Computed values

## MgSi4O9 in No. 2
HSE06 results
enthalpy of formation: -2.91 eV/atom

## TaSe in No. 166
r²SCAN+rVV10 results
mean atomic volume: 21.0 Å3/atom

## BeCrV2B2O12 in C2
G0W0@r²SCAN results
calculated Eg (G0W0): 4.27 eV

## LaAg3AlTa3O12 (10-14) surface in No. 167
r2SCAN results
remark: may be polar
E_surf: 1.38 J/m2